product state of O-H* + Ru(C6H6)(chd) → O-Ru(C6H6)(chd·H)* on a-HfO2 at 6.7 OH nm⁻², reaction Ru(C6H6)(chd·H)* + H2 → RuH(C6H6)(chd·H)* + H* (with that H on an atom that held the fragment), 1.19 nm² cell, gas at 10 Pa by transition-state theory on ωB97M-V//r2SCAN+rVV10 (remark: not checked against measurements; a barrierless path may exist; a lower path may exist; one patch of a glass that a learned potential made; with estimated vibrations) -> log k (base 10, k in s⁻¹) for the surface reaction from the adsorbed state at 250 °C -8.0
bare Ru(0001), reaction C11H19O2* + H2 → Hthd + H* at a full inhibitor layer of 2,2,6,6-tetramethyl-3,5-heptanedione (enol) (bound by Hthd → C11H19O2* + ½ H2; 1.9 per nm²), 1.57 nm² cell, gas at 10 Pa by transition-state theory on r2SCAN+rVV10 (remark: this method missed its lab check on layers' densities and losses; a barrierless path may exist; the loss may only thin the layer) -> log₁₀ of the net reaction rate per surface site (s⁻¹) at 150 °C, side reactions ignored -1.4, log₁₀ of the net reaction rate per surface site (s⁻¹) at 250 °C, side reactions ignored 1.2, log₁₀ of the net reaction rate per surface site (s⁻¹) at 350 °C, side reactions ignored 2.5, log₁₀ of the net reaction rate per surface site (s⁻¹) at 450 °C, side reactions ignored 2.8
bare (110) face of tungsten, reaction [C8H20NSi]* + HfCl4 → Cl* + [C8H20NSi]HfCl3* at a full inhibitor layer of (tert-butyl)(dimethylamino)dimethylsilane (bound by SiMe2(tBu)(NMe2) → SiC8H20N* + ½ H2; 2.0 per nm²), 1.48 nm² cell, gas at 10 Pa by transition-state theory on r2SCAN+rVV10 (remark: not checked against measurements; an unconfirmed saddle; with estimated vibrations) -> log10 of the pre-exponential factor for the reaction from the adsorbed state in s⁻¹ at 250 °C 11.3, log k (base 10, k in s⁻¹) for the surface reaction from the adsorbed state at 250 °C 1.7
bare TiN(100), reaction 2 PC6H6O3* → PC6H6O2* + PC6H5O3* + HO* at a full inhibitor layer of phenylphosphonic acid (bound by PhPO3H2 → PC6H6O3* + ½ H2; 4.5 per nm²), 1.78 nm² cell by transition-state theory on r2SCAN+rVV10 (remark: this method missed its lab check on layers' densities and losses; a higher saddle may lie on the way; other bonds change too; with estimated vibrations) -> forward Arrhenius activation energy at 250 °C 2.04 eV, forward Arrhenius parameter lg(A/s⁻¹) at 250 °C 14.3, log10 of the forward rate constant in s⁻¹ at 250 °C -5.3, log10 of the one-way (forward) rate per site in s⁻¹ at 250 °C, with no reverse reaction -5.3
amorphous SiO2 with 4.1 OH per nm², HfCl4 adsorbed on a full inhibitor layer of (dimethylamino)dimethyl(octyl)silane (bound by SiMe2(nOct)(NMe2) + H* → SiC10H23* + C2H7N; 2.8 per nm²), less one molecule per cell,, 1.45 nm² cell, gas at 10 Pa by transition-state theory on ωB97M-V//r2SCAN+rVV10 (remark: not checked against measurements; one patch of a glass that a learned potential made; the reference layer relaxed to a lower form; the slab has a lower form; with estimated vibrations) -> log10 of the equilibrium fractional coverage by the intact molecule at 250 °C, ignoring reactions -3.2
bare (111) face of copper, reaction HfCl4 → HfCl3* + Cl* at a full inhibitor layer of pinacolborane (bound by HBpin → BC6H12O2* + ½ H2; 2.7 per nm²), less one molecule per cell,, 1.48 nm² cell, gas at 10 Pa by transition-state theory on r2SCAN+rVV10 (remark: not checked against measurements; an unconfirmed saddle; the inhibitors move aside, over an unknown barrier; the product can fall back, so it assumes a further step that takes 1 s; with estimated vibrations) -> log₁₀ of the net reaction rate per surface site (s⁻¹) at 150 °C, side reactions ignored 4.1, log₁₀ of the net reaction rate per surface site (s⁻¹) at 250 °C, side reactions ignored 3.7, log₁₀ of the net reaction rate per surface site (s⁻¹) at 350 °C, side reactions ignored 3.1